First-principles data

compound & system & theory & remark & result \\
\hline
*MoO2I2 → *MoO2I + *I over Mo(321) & - & harmonic transition-state theory on optB88-vdW//rev-vdW-DF2 & the same calculation in rev-vdW-DF2 missed its lab check on barriers; it probably has a faster way to split & log10 of the forward rate constant in s⁻¹ (200 °C) 10.6; log10 of the forward rate constant in s⁻¹ (300 °C) 11.0; log10 of the forward rate constant in s⁻¹ (400 °C) 11.3; log10 of the backward rate constant in s⁻¹ (300 °C, per site at unit coverages) 9.4; log10 of the reaction probability per collision from the gas (300 °C) 0.0 \\
dissociation of Ru(acac)(CO)2* into Ru(CO)2* and acac* on the Ru(10-11) surface & acac: acetylacetonate & harmonic transition-state theory on RPBE//rev-vdW-DF2 & - & log10 of the forward rate constant in s⁻¹ (200 °C) -1.1; log10 of the forward rate constant in s⁻¹ (300 °C) 1.2; log10 of the forward rate constant in s⁻¹ (400 °C) 2.9; log10 of the backward rate constant in s⁻¹ (300 °C, per site at unit coverages) 2.6 \\
elementary step IrCl(CO)2* → IrCl(CO)* + CO* on Ir(111) in the presence of 3.9 preadsorbed CO per nm² & surface cell area 1.03 nm² & harmonic transition-state theory on r2SCAN+rVV10//rev-vdW-DF2 & the same calculation in rev-vdW-DF2 missed its lab check on clean surfaces' barriers; the barrier may be too high, as the path starts above the reactants' lowest state & log10 of the forward rate constant in s⁻¹ (200 °C) 8.3; log10 of the forward rate constant in s⁻¹ (300 °C) 9.1; log10 of the forward rate constant in s⁻¹ (400 °C) 9.6; log10 of the backward rate constant in s⁻¹ (300 °C, per site at unit coverages) 7.4 \\
decomposition of adsorbed Rh(CH2CHCH)(CO)2 to adsorbed Rh(CO)2 and adsorbed CH2CHCH on the Rh(111) surface & - & harmonic transition-state theory on rev-vdW-DF2 & this method missed its lab check on barriers; DFT didn't follow the whole path & log10 of the forward rate constant in s⁻¹ (200 °C) 7.0; log10 of the forward rate constant in s⁻¹ (300 °C) 8.1; log10 of the forward rate constant in s⁻¹ (400 °C) 8.9; log10 of the backward rate constant in s⁻¹ (300 °C, per site at unit coverages) 8.7 \\